Simulation summary

- V_Ga near the Si3N4/Al0.25Ga0.75N interface on the polar faces of Al0.25Ga0.75N, 0.7 Å into the Al0.25Ga0.75N from interface 1, the metal face, (0001), of Al0.25Ga0.75N against Si3N4, site bonded to 4 N: hybrid DFT (HSE06) (remark: one site in one model; includes a wider rearrangement of the stack; not converged with the cell's size; this method missed its lab check) optical (vertical) defect level for charge +4 → +3, referenced to the valence band edge of Al0.25Ga0.75N 0.87 eV, reorganisation energy released in charge state +3 after vertical charge transition from +4 0.80 eV, total mass-weighted displacement, +4/+3 2.0 amu^½ Å